Simulation summary

GaCs3F6 [#148], oxygen dopant on a fluorine site (O_F), 1 in 24 / DFT-PBEsol / M_tot per cell 1 μB / maximum atom-resolved spin moment 0.798 μB
TiCo6Si6 [P-31m], Sb substituting for Si (site 1 of 3), 1 in 18 / DFT-PBEsol (remark: doubtful) / M_tot per cell 0.486 μB
Cd2Pb5Se2Te5 [#8], antimony dopant on a tellurium site (Sb_Te) (site 4 of 5), 1 in 15 / DFT-HSE06 (remark: doubtful) / M_tot per cell 1 μB
SrBa2TeO6 [#148], silver dopant on a strontium site (Ag_Sr), 1 in 4 / mBJ / M_tot per cell 1 μB / maximum atom-resolved spin moment 0.433 μB
SiO2 [C2/c], V substituting for Si (site 2 of 2), 1 in 18 / DFT-PBEsol / M_tot per cell 1 μB / maximum atom-resolved spin moment 0.752 μB
ZnO [#160], neutral zinc vacancy (V_Zn) (site 3 of 3), 24-atom cell / optB88-vdW (remark: doubtful: the moment doesn't fit the electron count, so bands are partly filled on this k-mesh) / M_tot per cell 1.802 μB / maximum atom-resolved spin moment 0.296 μB
Cu2InAlO4 [Pmma], neutral In vacancy, 32-atom cell / AM05 / M_tot per cell 2.997 μB / maximum atom-resolved spin moment 0.313 μB
WInO4F [#12], neutral tungsten vacancy (V_W), 42-atom cell / DFT-r2SCAN / M_tot per cell 6 μB
Fe2TlS3 [Cmcm], neutral S vacancy (4-fold site), 24-atom cell / TASK (remark: doubtful: the cells may be in different spin or electronic states, so their differences needn't come from the stated change) / M_tot per cell 30.4 μB
β-GaS [P63/mmc], Hf substituting for Ga, 1 in 16 / DFT (LDA) (remark: doubtful) / M_tot per cell 0.000 μB / maximum atom-resolved spin moment 0.000 μB
1T-VSe2 [P-3m1], S substituting for Se, 1 in 18 / HSEsol (remark: doubtful: the cells may differ in a second way, such as a distortion that only some of them made, so their differences needn't come from the stated change) / M_tot per cell 10.31 μB / maximum atom-resolved spin moment 1.489 μB
Al2ScB3N6 [#8], neutral boron vacancy (V_B) (site 2 of 3), 36-atom cell / DFT-PBEsol / M_tot per cell 1 μB / maximum atom-resolved spin moment 0.342 μB
TiSi4C5 [I-4], neutral Ti vacancy, 40-atom cell / TASK / M_tot per cell 4 μB / maximum atom-resolved spin moment 0.429 μB
Al2CaO4 [#11], beryllium dopant on an aluminum site (Be_Al) (site 2 of 2), 1 in 8 / vdW-DF-cx (remark: doubtful) / M_tot per cell 0.378 μB / maximum atom-resolved spin moment 0.115 μB
W2InRbO8 [#164], vanadium dopant on a tungsten site, 1 in 6 / DFT-PBEsol / M_tot per cell 1 μB / maximum atom-resolved spin moment 0.373 μB
rhombohedral perovskite NbKO3, calcium dopant on a niobium site (Ca_Nb), 1 in 7 / r2SCAN+rVV10 / M_tot per cell 3 μB / maximum atom-resolved spin moment 0.650 μB
Y2GeMoO8 [#82], indium dopant on a germanium site (In_Ge), 1 in 4 / DFT (LDA) / M_tot per cell 1 μB / maximum atom-resolved spin moment 0.099 μB
VMo2WTe8 [#156], neutral tellurium self-interstitial (Te_i), 36-atom cell / rVV10 (remark: doubtful: the moment doesn't fit the electron count, so bands are partly filled on this k-mesh) / M_tot per cell 2.804 μB / maximum atom-resolved spin moment 0.983 μB
RuSr2NaO6 [#14], neutral ruthenium vacancy (V_Ru), 40-atom cell / DFT-PBEsol / M_tot per cell 4 μB / maximum atom-resolved spin moment 0.713 μB
Al3Co [#164], neutral aluminum vacancy (V_Al) (12-fold site), 36-atom cell / r2SCAN+rVV10 (remark: doubtful) / M_tot per cell 8.114 μB
In2S3, chlorine dopant on a sulfur site (Cl_S) (site 3 of 3) in a sheet, 1 in 12 / DFT-HSE06 (remark: doubtful) / M_tot per cell 0.000 μB / maximum atom-resolved spin moment 0.000 μB
HgO [#154], manganese dopant on a mercury site (Mn_Hg), 1 in 12 / DFT (LDA) (remark: doubtful: the moment doesn't fit the electron count, so bands are partly filled on this k-mesh) / M_tot per cell 4.46 μB / maximum atom-resolved spin moment 4.206 μB
MnF2 [#60], neutral interstitial hydrogen (H_i), 24-atom cell / DFT (LDA) / M_tot per cell 1 μB / maximum atom-resolved spin moment 4.826 μB
PuBr3 [Cmcm], Cd substituting for Pu, 1 in 6 / rVV10 / M_tot per cell 24 μB / maximum atom-resolved spin moment 4.721 μB
TlBa2PCl2 [#187], neutral thallium antisite on the barium site (Tl_Ba), 24-atom cell / DFT-PBEsol / M_tot per cell 1 μB / maximum atom-resolved spin moment 0.095 μB
alpha-PbO2-type GeO2, ruthenium dopant on a germanium site (Ru_Ge), 1 in 8 / DFT-PBEsol / M_tot per cell 2 μB / maximum atom-resolved spin moment 1.128 μB
TaLaBa2O6 [#148], iridium dopant on a tantalum site (Ir_Ta), 1 in 4 / vdW-DF-cx / M_tot per cell 2 μB / maximum atom-resolved spin moment 1.081 μB
M-type TaYO4, manganese dopant on a tantalum site (Mn_Ta), 1 in 4 / DFT-r2SCAN / M_tot per cell 2 μB / maximum atom-resolved spin moment 1.790 μB
Cd3Mg2S4Te [#119], copper dopant on a magnesium site (Cu_Mg), 25% Cu / SCAN+rVV10 / M_tot per cell 1.001 μB / maximum atom-resolved spin moment 0.365 μB
RhNiF6 [#148], oxygen dopant on a fluorine site (O_F), 16.7% O / optB88-vdW (remark: doubtful: a missing or small moment may come from starting with too little spin, or none) / M_tot per cell 2 μB
WCuO3F2 [#11], silver dopant on a copper site (Ag_Cu), 1 in 4 / DFT-r2SCAN (remark: doubtful) / M_tot per cell 4 μB
HZn2BO4 [#4], silicon dopant on a boron site (Si_B), 25% Si / r2SCAN+D4 / M_tot per cell 1 μB / maximum atom-resolved spin moment 0.109 μB